First-principles data

all-amorphous HfO₂-on-In₂O₃ stack, O atom (bonded to 3 In at 2.04 to 2.11 Å; 2.9 Å from the defect's centre; 3.2 Å into the amorphous In2O3 from the interface) at an In vacancy with added 3 H (charge 0; 3.4 Å into the amorphous In2O3 from the interface) in a stack / r2SCAN ΔSCF on HSE06 geometries (remark: atoms' shifts narrowly missed their lab check; one small model of the interface; includes a wider rearrangement of the stack) / core-level O 1s binding-energy shift (relative to the same atom without the defect) -0.14 eV
surface step RuCl* + H* → Ru* + HCl* on RuAl(110) terminated by both Al and Ru / harmonic transition-state theory on optB88-vdW//rev-vdW-DF2 (remark: the same calculation in rev-vdW-DF2 missed its lab check on barriers; the path's real top is probably higher; probably too high; only an estimate, as no saddle converged) / log10 of the forward rate constant in s⁻¹ (200 °C, per site at unit coverages) -10.5 / log10 of the forward rate constant in s⁻¹ (300 °C, per site at unit coverages) -6.0 / log10 of the forward rate constant in s⁻¹ (400 °C, per site at unit coverages) -2.9 / log10 of the backward rate constant in s⁻¹ (300 °C, per site at unit coverages) 10.1
Si₃H₈* splitting into SiH₃SiH₂* and SiH₃* on the (112) facet of tetragonal WSi₂, Si-terminated, with 8.0 Cl per nm² preadsorbed, supercell area of 1.24 nm² / rev-vdW-DF2 (remark: this method missed its lab check on clean surfaces' barriers; the layer has a lower arrangement that the search missed; the surface itself rearranges; counts from the reactant's rearranged layer; the top may be too high, as its layer is in a higher form than the reactant's; may include a further rebuilding of the surface) / energy of the transition state relative to the gas-phase reactant 1.61 eV / energy of the transition state less that on the clean surface, both relative to the gas 1.65 eV
indium gallium zinc oxide (space group P2/m, no. 10), substitutional tungsten impurity at the indium site (WIn), Ga and Zn ordered in rows, charge +2, spin 1/2, on the In site with 6 O at a mean 2.19 Å, about Ci symmetry, nucleus: Ga with 5 O at 1.86 to 2.11 Å, 3.64 Å from the atom with the most spin, mean of 2 alike / HSE06 (remark: sensitive to the k-mesh; the isotropic part lacks core polarization) / isotropic ⁶⁹Ga hyperfine coupling a 28.7 MHz / axial ⁶⁹Ga hyperfine coupling b (A∥ = a + 2b) 1.43 MHz
bare, unpassivated (1̄11) surface of the monoclinic polymorph of HfO₂, C atom (bonded to 3 H and C; 2.1 Å above the adsorbate-free surface's top heavy atom; one of 2 alike) of intact adsorbed SiH3(NiPr2), surface coverage 0.76 nm⁻² / r2SCAN+rVV10 (remark: at best metastable, as a reacted form is lower) / shortest bond length C-H 1.09 Å / longest bond length C-H 1.10 Å / bond length C-C 1.53 Å
CHC(O)CHC(O)O* + O* → CC(O)CHC(O)O* + OH* on Pt(111) / rev-vdW-DF2 (remark: this method missed its lab check) / activation barrier from the separately adsorbed reactants 1.47 eV
zinc monoselenide, substitutional arsenic impurity at the selenium site (AsSe), total spin moment of 0 μB in the +1 charge state and 1 μB in the 0 charge state / DD-r2SCAN (remark: from an extrapolated curve; such values missed their lab check) / relaxation energy (charge +1, from the geometry of charge 0) 0.42 eV
BH2 adsorbed on Mo(110) precovered with 6.2 I per nm², 1.12 nm² cell / r2SCAN+rVV10//rev-vdW-DF2 (remark: the same calculation in rev-vdW-DF2 missed its lab check on clean surfaces) / formation energy (against BH3(g) and H2(g)) -1.85 eV / change in adsorption energy from the clean surface (positive if weaker) 0.81 eV
bixbyite indium sesquioxide, substitutional tellurium impurity at the oxygen site (TeO), total spin moment of 0 μB in the +2 charge state and 1 μB in the +1 charge state / HSE06 (remark: one charge is never the lowest (negative U)) / transition level above valence band (+2/+1) 2.31 eV / transition level below conduction band (+2/+1) 0.29 eV
Hf(N(CH₃)₂)4(NH₂)* → Hf(N(CH₃)₂)4* + NH₂* on Hf/N-terminated HfN(100) / r2SCAN+rVV10//rev-vdW-DF2 (remark: this method puts whole depositions too far uphill) / reaction energy (each species adsorbed separately) 0.74 eV
reaction HCl* → Cl* + H* on Si-terminated NbSi₂(101̄2) precovered with 13.7 O per nm², supercell area of 1.53 nm² / r2SCAN+rVV10//rev-vdW-DF2 (remark: the same calculation in rev-vdW-DF2 missed its lab check on clean surfaces' barriers; the layer has a lower arrangement that the search missed; the surface itself rearranges; counts from the reactant's rearranged layer; the top may be too high, as its layer is in a higher form than the reactant's; may include a further rebuilding of the surface; a lower path, on which other bonds change too, may exist; any barrier to entering the layer is left out; no saddle, as the path falls straight to the products) / energy of the proposed path's top relative to the gas-phase reactant -0.10 eV
wurtzite AlN (space group P63mc), Na on Al's site, charge -1, spin 1/2, about Cs symmetry, nucleus: Na with 4 N at 2.17 to 2.22 Å, part of the defect, 2.22 Å from the atom with the most spin / PBEsol on HSE06 geometries (remark: the isotropic part lacks core polarization) / isotropic ²³Na hyperfine coupling a -17.4 MHz / axial ²³Na hyperfine coupling b (A∥ = a + 2b) 11.4 MHz
Ru₂Al₃ (space group I4/mmm, no. 139), diffusion of interstitial sulfur, direction of maximum diffusivity, lying in (001), in 1 bar H₂S + 1 bar H₂, extrapolated from the dilute limit ignoring compound formation / RPBE + harmonic transition-state theory on rescaled r2SCAN geometries and vibrations (remark: not checked against measurements) / log10 of the permeability in atoms/(m s) (100 °C) -43.5 / log10 of the permeability in atoms/(m s) (400 °C) -15.6 / log10 of the permeability in atoms/(m s) (800 °C) -2.5
wurtzite GaN (space group P63mc), Au on Ga's site, charge +1, spin 3/2, about C3v symmetry, nucleus: N with 3 Ga at 1.95 to 1.96 Å and 1 Au at 2.12 Å, 2.12 Å from the atom with the most spin, mean of 4 alike / r2SCAN on HSE06 geometries (remark: in a test radical the isotropic part was over 25% off the all-electron value) / isotropic ¹⁴N hyperfine coupling a 12.5 MHz / axial ¹⁴N hyperfine coupling b (A∥ = a + 2b) 5.38 MHz
reaction Al(CH₃)₃* → Al(CH₃)₂* + CH₃* on Al/Rh-terminated RhAl(110) precovered with 11.9 F per nm², supercell area of 1.01 nm² / optB88-vdW//rev-vdW-DF2 (remark: the same calculation in rev-vdW-DF2 missed its lab check on clean surfaces' barriers; the layer has a lower arrangement that the search missed; the saddle has no imaginary mode on a rigid slab; the surface itself rearranges; counts from the reactant's rearranged layer; may include a further rebuilding of the surface; the top lies below the separated reactants or products) / energy of the transition state relative to the gas-phase reactant -1.85 eV
AlH3(N(CH3)3) adsorbed on Al/Sc-terminated Al3Sc(111) precovered with 5.2 I per nm², 1.16 nm² cell / rev-vdW-DF2 (remark: the layer rearranges into a higher form than its reference, and a lower one may exist) / net Bader charge on the adsorbate -0.14 e / work function change on adsorption -1.00 eV / highest harmonic wavenumber of the adsorbate 3052 cm-1
Ge (space group Fd-3m), Se on Ge's site at the perfect screw dislocation, Burgers vector 1/2⟨110⟩, line along ⟨110⟩, core structure: glide set, reconstructed with a double period, one defect per 16.1 Å of line / r²SCAN (remark: this method missed its lab check in Si; the clean core has a lower form, which was corrected for) / binding energy to the dislocation (positive if they attract, charge 0) 1.52 eV
InAl3As4 (space group P-43m), Pt on Al's site, an ordered alloy, with the pure elements as reservoirs / r2SCAN with HSE06 band edges + a polaron self-interaction correction (remark: not checked against measurements) / formation energy with Fermi level in mid gap 2.42 eV / most stable charge with Fermi level in mid gap 0.00 e
third transition state in the aqueous oxidation of the Si-Sb bond of SiH2(OH)-SbH2 (a cluster model of antimony-doped silicon) by H2O2 with F⁻, 3 further explicit waters, etchant at 1 mol/L, its parts already together, multistep oxidation; at this point: Sb-O forms, O-O breaks and 3 H transfers / B3LYP-D4/C-PCM / Si-Sb distance (bond to the leaving group) 3.762 Å / magnitude of the imaginary frequency 595 cm-1
MgZn7Se8 (space group F-43m), Pt on Zn's site, an ordered alloy, on the 4b site with 4 Se neighbours at a mean 2.47 Å, with the pure elements as reservoirs / HSE06 (remark: a hybrid suits this metal reservoir poorly; not checked against measurements) / formation energy with Fermi level in mid gap 2.83 eV / most stable charge with Fermi level in mid gap 0.00 e / formation energy with Fermi level at valence band top (charge +1) 2.17 eV / formation energy with Fermi level at valence band top (charge 0) 2.83 eV / formation energy with Fermi level at valence band top (charge -1) 4.47 eV / formation energy with Fermi level at valence band top (charge -2) 6.93 eV
zinc-blende ZnS, substitutional barium impurity at the zinc site (BaZn) / DD-RSH-CAM / highest stable charge 2 e / lowest stable charge 0.00 e
amorphous gallium zinc oxide with an atomic Ga:Zn ratio of 2:1, Ga atom (bonded to 4 O; 3.50 Å from the defect) at interstitial H (charge -1; as H on metal; nearest metals Ga at 1.6 Å, Ga at 3.3 Å, Ga at 3.4 Å, Ga at 3.5 Å and Ga at 3.5 Å) / LAK on r2SCAN geometries (remark: such values missed their lab check; a learned potential made the glass; usually not the lowest form at this charge) / quadrupole coupling C_Q of ⁷¹Ga 13.1 MHz
transition state of the gas-phase ligand exchange Rh(acac)(cod) + SiCl4 → Rh(cod)Cl + SiCl3OC(CH3)(CHC(CH3)(O)), singlet path, step 1 of 2; acac: acetylacetonate, cod: 1,5-cyclooctadiene / ωB97X-D3(BJ) / Rh-O distance (bond that the reaction breaks) 2.10 Å / Rh-O Mayer bond order (bond that the reaction breaks) 0.52 / Si-Cl distance (bond that the reaction breaks) 2.05 Å / Si-Cl Mayer bond order (bond that the reaction breaks) 1.12 / Rh-Cl distance (bond that the reaction forms) 2.92 Å / Rh-Cl Mayer bond order (bond that the reaction forms) 0.15
V_O–2H complex near the interface of SiO₂ on the polar GaN faces, 1.4 Å into amorphous SiO₂ from interface 2 (N face, (0001̄), of GaN) / HSE06 (remark: one site in one model) / net spin moment (charge state +1) 1 μB / largest Hirshfeld spin of one atom, on Ga (charge state +1) 0.55 μB